## amorphous In-Ga-O with In:Ga = 1:1, O atom (bonded to 1 In and 2 Ga; 3.56 Å from the defect) at an O vacancy holding two H (charge 0; as two H on metals; the missing O was bonded to 3 In and 1 Ga; nearest metals In at 1.9 Å, In at 2.1 Å, Ga at 2.4 Å, In at 2.5 Å and In at 3.9 Å)
LAK on r2SCAN geometries results
remark: such values missed their lab check; a learned potential made the glass
electric quadrupole coupling constant C_Q of the O-17 nucleus: 4.56 MHz

## amorphous Ga-Zn oxide (Ga:Zn = 1:2), O atom (bonded to 1 Ga and 3 Zn; 2.97 Å from the defect) at an O vacancy (charge +2; the missing O was bonded to 1 Ga and 2 Zn; nearest metals Zn at 1.8 Å, Ga at 1.9 Å, Zn at 2.2 Å, Ga at 3.1 Å and Zn at 3.4 Å)
LAK on r2SCAN geometries results
remark: such values missed their lab check; a learned potential made the glass; includes a lasting rearrangement of the glass
electric quadrupole coupling constant C_Q of the O-17 nucleus: 2.61 MHz